Simulation summary

o-hafnium(IV) oxide in Pca2_1, no. 29, complex formed by a silicon atom occupying a hafnium lattice site and a titanium atom occupying a hafnium lattice site / DFT (r2SCAN) (remark: the host may rearrange around Si_Hf–Ti_Hf(+2)) / binding energy (positive if they attract) (Si_Hf(+1) + Ti_Hf(+1) → Si_Hf–Ti_Hf(+2)): 0.45 eV